First-principles data

1. Si(100)-(2×1), with one F on each dimer atom, recoil ejection of SiF from the surface, kick 25° from the outward normal at a random open azimuth to the group SiF as a whole, which has 3 Si-Si bonds to the surface and whose Si lies 1.51 Å below the highest atom, 1.18 nm² cell at 0 K: RPBE on r2SCAN geometries (remark: the same calculation in r2SCAN missed its lab check on differences between elements' cohesive energies) energy cost of removing a neutral SiF group with both fragment and surface held rigid 5.46 eV